Crystal & Case & Method & Remark & Energy of the crystal that it was cut from relative to the bulk monoclinic (P21/c) phase [meV per cation] \\
\hline
free-standing (001) slab of polar orthorhombic (Pca21) ZrO₂ with 2 cation layers & polar c axis, in-plane lattice parameters relaxed, as-cut surface areas, clean surfaces, faces labeled by the as-cut polarization & r2SCAN on r2SCAN+rVV10 geometries & not checked against measurements & 50.0 \\
freestanding (110)-oriented tetragonal HfO₂ (P42/nmc) thin film with a thickness of 6 cation layers & Miller indices referred to a 3.6 × 3.6 × 5.2 Å cell, 2 HF adsorbed per 26 Å² surface cell on each side & one-shot HSE06 on r2SCAN+rVV10 orbitals and geometries & not checked against measurements & 155.5 \\
antipolar Pbca Hf₀.₅Zr₀.₅O₂ (011) slab in vacuum (5 cation layers) & indices based on a 10.0 × 5.2 × 5.1 Å unit cell, layered Hf/Zr ordering, bare surfaces & r2SCAN+rVV10 & not checked against measurements & 21.6 \\